Simulation summary

Formula	Symmetry	Case	Functional	Remark	Result
BaSnO2	Pmmn	-	PBEsol	-	frequency of the lowest Γ-point optical mode (negative values denote imaginary frequencies) 39.52 cm-1
PbZn3S4	P-43m	-	AM05+U	-	calculated direct band gap 1.925 eV
Sr2GeTe2F2	P-4m2	-	PBEsol+SOC	-	frequency of the lowest Γ-point optical mode (negative values denote imaginary frequencies) 36.30 cm-1
cubic ZnCa3	Pm-3m, no. 221	-	HISS	doubtful	average vF 4.915 10⁵ m/s
rhombohedral Sc2LuN	R-3m, no. 166	-	HSE06	-	frequency of the lowest Γ-point optical mode (negative values denote imaginary frequencies) 48.67 cm-1
Ba2AgO2I	R-3m	-	PBEsol	-	frequency of the lowest Γ-point optical mode (negative values denote imaginary frequencies) 41.38 cm-1; relative permittivity εr (electronic contribution, averaged over directions) 4.224; average κL at room temperature 3.230 W m⁻¹ K⁻¹; lattice thermal conductivity perpendicular to the c axis at room temperature 3.289 W m⁻¹ K⁻¹; lattice contribution to the c-axis thermal conductivity at room temperature 3.114 W m⁻¹ K⁻¹; lattice thermal conductivity (κxx + κyy + κzz)/3 at room temperature with one isotope per element 3.240 W m⁻¹ K⁻¹
rhombohedral Ga2InB2N5	R3m, no. 160	at 1.5 GPa	PBEsol	-	calculated direct band gap 1.014 eV
MoGeP	P4/nmm	-	HSE06	-	frequency of the lowest Γ-point optical mode (negative values denote imaginary frequencies) 140.4 cm-1